Sc3InBi2O4 (Amm2)
functional: DFT (r2SCAN)
mass per unit volume: 6.818 g/cm3
mean NN distance: 2.319 Å
unit cell dimension a: 5.225 Å
b-axis lattice constant: 5.220 Å
lattice constant c: 13.07 Å
average distance from Sc to its 4 nearest neighbors: 2.057 Å

HfTi5Ga6 (Immm), (001) slab, thickness t = 17.9 Å
functional: hybrid DFT (HSE06)
DOS within ~0.2 eV of E_F: 0.550 states/eV per atom

Mg2Sc3Ag (P4/mmm)
functional: OFR2
V/N: 21.5 Å^3/atom

strontium yttrate (SrY2O4) (Cmcm), Na-for-Sr substitution, 16.7% Na-doped
functional: DFT (r2SCAN)
total spin moment per cell: 1 μ_B
largest atomic spin magnetic moment: 0.108 μ_B

TaRh2 (Cmcm), (010) slab, thickness t = 11.9 Å
functional: DFT (r2SCAN)
γ_surf: 2.78 J/m2

Sn3Pt2S8Se2 (P3m1), Sb-for-S substitution (site 5 of 8), substituted fraction x = 1/24
functional: r2SCAN+D3(BJ)
energy of substitution: 0.94 eV

ytterbium dibromide (YbBr2) (Pnnm), (001) slab, thickness t = 10.6 Å
functional: sX-LDA
remark: 4f levels left out
E_vac − E_VBM: 7.29 eV

MnPbTeO6 (P312), (11-20) surface, 7.7 Å film
functional: HISS
remark: not the ground state
computed band gap: 3.21 eV

In3Ga5Se5S3 (P3m1)
functional: r2SCAN+D3(BJ)
unit cell dimension a: 3.792 Å
lattice constant c: 32.36 Å

SrCaYAgSe4 (P2/m)
functional: PET-OMAD-S (machine-learned potential)
V/N: 25.3 Å^3/atom

LiCu2Si (Fm-3m), (110) slab, thickness t = 4.0 Å
functional: hybrid DFT (HSE06)
remark: doubtful: it includes the strain energy of another functional's geometry
γ_surf: 0.89 J/m2

WIr2In (P4/mmm)
functional: hybrid DFT (HSE06)
remark: doubtful: it includes the strain energy of another functional's geometry
E_form: -0.28 eV/atom

normal spinel magnesium aluminium oxide, Y-for-Mg substitution, substituted fraction x = 1/8
functional: DFT (LDA)
remark: doubtful
total spin moment per cell: 0.000 μ_B
largest atomic spin magnetic moment: 0.000 μ_B

La2NiTiO6 (P21/c), (010) slab, thickness t = 5.5 Å
functional: DFT (r2SCAN)
magnetization M: 0.20 μ_B/atom

Mg3Ni2In2 (R-3m), (10-11) surface, 11.5 Å film
functional: rev-vdW-DF2
remark: doubtful: the cells may differ in a second way, such as a distortion that only some of them made, so their differences needn't come from the stated change
work function: 3.66 eV

Cd8SSe3Te4 (P3m1), As substituting for Se (site 2 of 3), 1 in 9
functional: DFT (r2SCAN)
computed largest E_g near the Fermi energy: 0.553 eV
computed occupied-unoccupied gap: 0.000 eV